Calculated properties

1. Sr2Au4AgSn3 (P-4m2): r2SCAN+rVV10 (remark: doubtful: it includes the strain energy of another functional's geometry) formation energy -0.57 eV per atom
2. C6H4BCl3N2Se (C2/m): r2SCAN+D3(BJ)+SOC formation energy -0.26 eV per atom
3. Sc2Ta2BC2 (P1): OFR2 (remark: doubtful: it includes the strain energy of another functional's geometry) formation energy -0.58 eV per atom
4. scheelite-type CeVO4: DFT (r2SCAN) (remark: doubtful: it includes the strain energy of another functional's geometry) formation energy -3.25 eV per atom
5. PdNiSn (P4/nmm): DFT (r2SCAN) formation energy -0.29 eV per atom
6. Ag4AuIn3 (P2/m): DFT (r2SCAN) (remark: doubtful: it includes the strain energy of another functional's geometry) formation energy -0.04 eV per atom
7. Ti3Ru4Ge4 (Immm): PET-OMAD-S (machine-learned potential) formation energy -0.45 eV per atom
8. La2FeRhO6 (R-3): DFT-PBEsol formation energy -2.37 eV per atom
9. SrHgAs (P-6m2): DFT (LDA) formation energy -0.66 eV per atom
10. AmCl3 (P63/m): DFT (r2SCAN) formation energy -2.30 eV per atom [measured: formation enthalpy -251.3 kcal/mol (298 K)]
11. SrZn2Sn2 (P21/m): OFR2 formation energy -0.39 eV per atom
12. Ba6FeCoC8 (P-1): hybrid DFT (HSE06) (remark: doubtful) formation energy 0.06 eV per atom
13. Be4Hg3S6Se (R3m): DFT (r2SCAN) formation energy -0.62 eV per atom
14. Ti3Ir2Cu (P-3m1): DFT (r2SCAN) formation energy -0.72 eV per atom
15. NbCu2 (Immm): DFT-PBEsol formation energy 0.11 eV per atom
16. AuTl (Pnma): DFT-PBEsol formation energy 0.00 eV per atom
17. InGaAlSb3 (P1), P1 order: SevenNet-0 (machine-learned potential) formation energy -0.02 eV per atom
18. K2AcBiTe4 (P2/m): DFT (r2SCAN) formation energy -1.24 eV per atom
19. KScBi2O6 (R3), R3 order with 50% unlike pairs: hybrid DFT (HSE06) formation energy -1.75 eV per atom
20. Ti5W (Amm2): hybrid DFT (HSE06) (remark: doubtful: it includes the strain energy of another functional's geometry) formation energy 0.10 eV per atom
21. TaMnPd6 (P4/mmm): DFT-PBEsol formation energy -0.41 eV per atom
22. WCo3Si5 (I-4m2): DFT-PBEsol formation energy -0.47 eV per atom
23. OsNi6Cu (P4/mmm): DFT (LDA) (remark: doubtful: it includes the strain energy of another functional's geometry) formation energy 0.05 eV per atom
24. InIrLi2 (I4/mmm): SG4 formation energy -0.14 eV per atom
25. Cd6PbS3Te4 (R3m): DFT-PBEsol formation energy -0.39 eV per atom
26. Y4SeS2 (R-3m): MACE-MPA-0 (machine-learned potential) formation energy -1.65 eV per atom
27. Tl2PbBr4 (C2/m): DFT-PBEsol formation energy -0.95 eV per atom
28. PbMg3SeTe3 (Pmm2): PET-OMat-S+D3(BJ) (machine-learned potential) formation energy -0.69 eV per atom
29. V5Al2C3 (R-3m): DFT-PBEsol formation energy -0.59 eV per atom
30. TaMo2Se2Te4 (P3m1): r2SCAN+rVV10 formation energy -0.50 eV per atom
31. YHI2 (P63/mmc): r2SCAN+D3(BJ) formation energy -1.61 eV per atom
32. ordered HfS1.2Te0.8 (P3m1): DFT (LDA) (remark: doubtful: it includes the strain energy of another functional's geometry) formation energy -1.32 eV per atom